Simulation summary

GGA-PBEsol predicts that rhombohedral Al₆O₁₂W (R-3, no. 148) has a heat of formation of -2.8 eV atom⁻¹.

HSE06 predicts that orthorhombic CS₂Y₄ (Cmmm, no. 65) has a heat of formation of -1.5 eV atom⁻¹.

rSCAN gives Ta2Ti3Ni (R-3m) (remark: doubtful: it includes the strain energy of another functional's geometry) a heat of formation of -0.1 eV atom⁻¹.

RPA@r2SCAN predicts that trigonal AlAsP₂Sb₂ (P-3m1, no. 164) (remark: doubtful: it includes the strain energy of another functional's geometry) has a heat of formation of 0.0 eV atom⁻¹.

AM05 gives tetragonal AgAuHf (I4mm, no. 107) a heat of formation of -0.3 eV atom⁻¹.

LDA gives TaNb2Au6Ga3 (Cmmm) (remark: doubtful: it includes the strain energy of another functional's geometry) a heat of formation of -0.1 eV atom⁻¹.

PBEsol+SOC predicts that hexagonal ordered ScTe₀.₅Se₀.₅ (P-6m2, no. 187) (remark: doubtful: it includes the strain energy of another functional's geometry) has a heat of formation of -1.4 eV atom⁻¹.

LDA predicts that orthorhombic CuPSe (Pmn2₁, no. 31) has a heat of formation of 0.0 eV atom⁻¹.

AM05 gives trigonal AuPd₃Sn₂ (P-3m1, no. 164) a heat of formation of -0.5 eV atom⁻¹.

GGA-PBEsol gives rhombohedral O₃ScY (R32, no. 155) a heat of formation of -3.6 eV atom⁻¹.

mBEEF predicts that SrCuAg (P-6m2) (remark: doubtful: it includes the strain energy of another functional's geometry) has a heat of formation of -0.2 eV atom⁻¹.

PET-OMAD-S (machine-learned potential) predicts that SrMgCu2Hg2 (P-3m1) has a heat of formation of -0.2 eV atom⁻¹.